Q: What does PET-MAD-S 1.6 (machine-learned potential) give for orthorhombic TiNb6Au [#38]?
A: The bulk modulus is 140 GPa.